First-principles data

MgYSn2 in I-42m, neutral Mg vacancy, 32-atom cell, from the pure elements
functional: HSE06
remark: doubtful: it includes the strain energy of another functional's geometry
defect formation energy: 1.49 eV

La₂Pd₆BSn in C2/m, neutral Laᵢ center, 30-atom supercell, elemental reference states
functional: PBEsol
defect formation energy: -0.16 eV

MgCaP in I4/mmm, neutral V_P center, 30-atom supercell, elemental reference states
functional: PET-OMAD-S (machine-learned potential)
defect formation energy: 3.27 eV

SrMg2Rh in R3m, neutral Rh vacancy, 32-atom cell, from the pure elements
functional: r2SCAN
defect formation energy: 1.32 eV

Pd₇Te in Fm3̄m, neutral Pd_Te center, 32-atom host supercell, Te-rich regime
functional: SCAN
remark: doubtful: it includes the strain energy of another functional's geometry
defect formation energy: 1.16 eV

HgLi₂SiSe₄ in I4̄2m, neutral Hg_Si center, 32-atom supercell, elemental reference states
functional: HSE06
remark: doubtful: it includes the strain energy of another functional's geometry
defect formation energy: 3.86 eV

MoBaO₃ in P6₃/mmc, neutral V_Ba center (site 1 of 2), 40-atom supercell, elemental reference states
functional: PBEsol
defect formation energy: 4.51 eV

SnGe₁₁ in Pmm2, neutral V_Ge center (site 3 of 7), 24-atom host supercell, Ge-rich regime
functional: TPSS
remark: doubtful: it includes the strain energy of another functional's geometry
defect formation energy: 1.28 eV

MgCdS2 in Pmc21, neutral Cd interstitial, 32-atom cell, from the pure elements
functional: PET-OMAD-S (machine-learned potential)
defect formation energy: 2.43 eV

AlIn₅As₄Sb₂ in P1, neutral V_As center (site 4 of 4), 24-atom supercell, elemental reference states
functional: PET-MAD-S 1.6 (machine-learned potential)
defect formation energy: 2.99 eV

Ti5VC3 in Cmmm, neutral V vacancy, 36-atom cell, from the pure elements
functional: LDA
remark: doubtful: it includes the strain energy of another functional's geometry
defect formation energy: 5.00 eV

PtHf₂Si₂ in P4/mbm, neutral Pt_Hf center, 40-atom supercell, elemental reference states
functional: r2SCAN
defect formation energy: 1.78 eV

MgLa2Y in I-4m2, neutral Mg-on-La antisite (site 2 of 2), 36-atom cell, from the pure elements
functional: HSE06
remark: doubtful: it includes the strain energy of another functional's geometry
defect formation energy: -0.08 eV

Ga8P3As5 in P2, neutral P-on-As antisite (site 2 of 3), 32-atom cell, from the pure elements
functional: LDA
remark: doubtful: it includes the strain energy of another functional's geometry
defect formation energy: -0.11 eV

HgCd₇S₇Se in R3m, neutral V_Cd center (site 7 of 7), 48-atom supercell, elemental reference states
functional: r2SCAN
defect formation energy: 4.56 eV

Ir7Rh in Fm-3m, neutral Ir vacancy (next to 12 Ir), 32-atom cell, Rh-rich
functional: LDA
remark: doubtful: it includes the strain energy of another functional's geometry
defect formation energy: 2.22 eV